CaYAgTe2Se in No. 63 was studied in r²SCAN+rVV10, where its Vzz(Ag) equals 1.49 ×10²¹ V/m², its asymmetry parameter of the electric field gradient at Ag equals 0.37, its Vzz(Ca) equals -1.00 ×10²¹ V/m², its asymmetry parameter of the electric field gradient at Ca equals 0.35, its absolute value of the nuclear quadrupole coupling constant of calcium equals 0.984 MHz and its highest NQR transition frequency for Ca equals 0.208 MHz.

Within r²SCAN+U+rVV10, Li2WBr6 in No. 148 is found to have a Vzz(Br) of 25.5 ×10²¹ V/m², an asymmetry parameter of the electric field gradient at Br of 0.24, an absolute value of the nuclear quadrupole coupling constant of bromine of 190 MHz and a highest NQR transition frequency for Br of 96.0 MHz.

Within r2SCAN meta-GGA, FeB-type ZrGe is found to have a Vzz(Zr) of -1.65 ×10²¹ V/m², an asymmetry parameter of the electric field gradient at Zr of 0.62, an absolute value of the nuclear quadrupole coupling constant of zirconium of 7.01 MHz, a highest NQR transition frequency for Zr of 1.97 MHz, a Vzz(Ge) of -6.86 ×10²¹ V/m² and an asymmetry parameter of the electric field gradient at Ge of 0.60.

Within r²SCAN+rVV10, Tl2BaTcI8 in No. 2 is found to have a Vzz(Tl) of -5.73 ×10²¹ V/m², an asymmetry parameter of the electric field gradient at Tl of 0.66, a Vzz(Ba) of -10.5 ×10²¹ V/m², an asymmetry parameter of the electric field gradient at Ba of 0.87, an absolute value of the nuclear quadrupole coupling constant of barium of 60.2 MHz and a highest NQR transition frequency for Ba of 33.7 MHz.